First-principles data

| Crystal | Symmetry | Case | lab value | Method | Remark | Result |
|---|---|---|---|---|---|---|
| K₂CuSb | Cmcm, No. 63 | - | - | r²SCANh | - | formation energy from the elements -0.45 eV per atom |
| Bi₆Zn₂Ru₈O₂₇ | C2, No. 5 | double counting: fixed, bands: r2scan, kelvin: 600 | - | r²SCAN+DMFT at 600 K with a fixed double counting, paramagnetic, with an assumed rate for phonons | - | DMFT-calculated dc resistivity in the PM phase at 600 K 274 micro-ohm cm |
| TiW₇(101) surface | P4/mmm, No. 123 | - | - | r²SCAN+rVV10 | - | E_surf 4.11 J/m² |
| La₂AlTe | Cmcm, No. 63 | - | - | r²SCAN+rVV10 | - | elastic shear modulus 30 GPa; Young modulus 76 GPa |
| ordered Mg₀.₅Cd₀.₅Te | R3m, No. 160 | - | - | DD-r²SCANH with spin-orbit coupling | - | Eg^dir − Eg (DD-r2SCANH) 0.00 eV |
| CdSnGeAsP(111) surface | P1, No. 1 | - | - | DFT-r2SCAN | may be polar | E_surf 0.72 J/m² |
| Sc2TeO6 | P212121 | - | - | Boltzmann equation in r²SCAN | - | proportion of κL due to wave-like phonon tunnelling at 300 K (Boltzmann equation, r2SCAN) 8.32 %; lattice thermal conductivity anisotropy ratio κ_max/κ_min at 300 K (BTE, r2SCAN) 1.08; smallest principal value of the lattice thermal conductivity tensor at 300 K calculated with the r²SCAN functional 6.02 W m-1 K-1; mean relative phonon linewidth at 300 K (BTE, r2SCAN) 1.40 %; BTE-calculated mean phonon thermal conductivity κph at 300 K using the r²SCAN functional 6.26 W m-1 K-1 |
| dicopper telluride | C2/m, No. 12 | - | Cu2Te (phase not stated): thermal conductivity = 4 W/(m K) (polycrystal, 300 K, total, spark plasma sintered, heavily p-type from probable Cu vacancies) | Boltzmann equation in r²SCAN+rVV10 | without scattering by electrons; metallic, and in good metals electrons carry most of the heat; the lattice part leaves out scattering by electrons, so may be too high | κL,max/κL,min (r2SCAN+vdW, 300 K) 2.73; lowest directional κL at 300 K (r2SCAN+vdW) 0.78 W m-1 K-1; BTE-calculated mean phonon thermal conductivity κph at 300 K using the r²SCAN functional 1.56 W m-1 K-1 |
| HfSnO4 | P2/c | - | - | HSE06+D3 | - | calculated minimum direct band gap 5.49 eV; D_calc 8.44 g/cm^3; decomposition energy ΔEd (compound minus competing phases) 35 meV per atom |
| Cu₂NiO₂ | C2/c, No. 15 | - | - | r²SCAN+U | - | formation energy from the elements -0.66 eV per atom |
| HfSnS3 | Pnma | - | - | DFT-r2SCAN | - | high-frequency dielectric constant ε∞ (r2SCAN) 8.77 |
| Zn5SeS4 | I-4 | - | - | r²SCANh | without LO-TO splitting | highest phonon wavenumber at q = 0 (without LO–TO splitting) 336 cm-1 |
| HgAl₂S₄ | I-4, No. 82 | - | - | DFT-HSE06 | - | calculated Eg 3.13 eV |
| AgCoF6 | P-1 | temperature: 550 | - | Boltzmann equation in r²SCAN+U | without scattering by spins | κl,avg (550 K, phonon BTE, r2SCAN+U) 2.09 W m-1 K-1; lattice thermal conductivity along the least conductive direction at 550 K (BTE, r2SCAN+U) 0.98 W m-1 K-1; κ_lat anisotropy ratio (max/min) at 550 K from BTE calculations using r2SCAN with a Hubbard U correction 3.08 |
| columbite titanium(IV) oxide | - | - | - | DFT-HSE06 | - | net spin moment 0.00 μB/atom |
| Hf₂CuSi₄ | Cmcm, No. 63 | - | - | phonons alone in r²SCAN, at 300 K | - | electron λ_mfp(300 K) 10.2 nm |